DFT results

Crystal & Space group & Theory & Result & lab value \\
\hline
gallium nitride & - & DFT-PBEsol & lattice parameter a 3.181 Å; cell parameter along the c axis 5.184 Å; ρ 6.120 g cm⁻³; average nearest-neighbour interatomic distance 1.945 Å; average distance from Ga to its 4 nearest neighbors 1.947 Å & a = 3.189, c = 5.186 Å (hexagonal), density = 6.1 g/cm³ (hexagonal, 293 K) \\
In2NSb & P-4m2 & DFT-PBEsol & lattice parameter a 3.895 Å; cell parameter along the c axis 6.237 Å; ρ 6.414 g cm⁻³; average nearest-neighbour interatomic distance 2.376 Å; average distance from Sb to its 4 nearest neighbors 2.815 Å & - \\